IGZO (InGaZnO4) [No. 10], defect pair of an aluminum-for-gallium substitution and a fluorine interstitial defect, row-ordered Ga/Zn, charge state -1 by DFT-r2SCAN (remark: such values missed their lab check, which had only other elements) → average change in zinc 2p binding energy from its perfect-crystal value for 2 atoms 2.5 Å from the defect center (initial-state approximation) -0.58 eV, initial-state In 3d core-level binding energy shift relative to the pristine crystal for an atom 3.2 Å from the defect center -0.18 eV, average change in zinc 2p binding energy from its perfect-crystal value for 2 atoms 3.2 Å from the defect center (initial-state approximation) -0.46 eV, initial-state Ga 2p core-level binding energy shift relative to the pristine crystal for an atom 3.9 Å from the defect center -0.27 eV